We ran GGA-PBEsol on spinel CdIn<sub>2</sub>O<sub>4</sub> (No. 227) (remark: doubtful: it includes the strain energy of another functional's geometry) and found that its formation enthalpy is -1.50 eV/atom.
When a (0 1 0) slab of orthorhombic FeNiB<sub>2</sub> (No. 31) (5.2 Å thin film) is calculated with r²SCAN (remark: doubtful), the surface energy γ is 2.61 J/m^2.
We ran GGA-PBE on orthorhombic TiMoSi<sub>2</sub> (No. 31) and found that its formation enthalpy is -0.52 eV/atom.
We ran GGA-PBEsol on a (1 1 0) slab of orthorhombic PtNiGeSi (No. 25) (7.1 Å thin film) and found that its surface energy γ is 0.81 J/m^2.